[PET-MAD-S 1.6 (machine-learned potential)] ScYN2 [P4/mmm]: average volume per atom = 13 A^3/atom